Calculated properties

We ran HSE06 on r²SCAN geometries on an O atom (bonded to 1 In and 2 Ga; 3.34 Å from the defect) (the higher in coupling of 2 such) at an O vacancy (charge 0; the missing O was bonded to 3 In and 1 Ga; nearest metals In at 1.7 Å, Ga at 2.1 Å, In at 2.3 Å, In at 2.4 Å and Ga at 3.0 Å) in amorphous indium-gallium oxide (1:2 In:Ga) (remark: such values missed their lab check; a learned potential made the glass) and found that its ¹⁷O NMR quadrupolar coupling parameter C_Q is -2.61 MHz. We ran LAK on r²SCAN geometries on an O atom (bonded to 3 Ga and 1 Zn at 1.86 to 2.23 Å) in amorphous gallium-zinc oxide (5:1 Ga:Zn) (defect-free quenched configuration #3) (remark: such values missed their lab check; a learned potential made the glass) and found that its ¹⁷O NMR quadrupolar coupling parameter C_Q is 3.20 MHz. When an O atom (bonded to 1 Ga and 3 Zn; 3.30 Å from the defect) at an O vacancy (charge +2; the missing O was bonded to 2 Ga and 1 Zn; nearest metals Ga at 1.7 Å, Ga at 2.3 Å, Zn at 2.5 Å, Ga at 3.4 Å and Zn at 3.7 Å) in amorphous In-Ga-Zn oxide (In:Ga:Zn = 2:3:1) is calculated with LAK on r²SCAN geometries (remark: such values missed their lab check; a learned potential made the glass; includes a lasting rearrangement of the glass; the sign means little, as η is near 1), the ¹⁷O NMR quadrupolar coupling parameter C_Q is -1.82 MHz.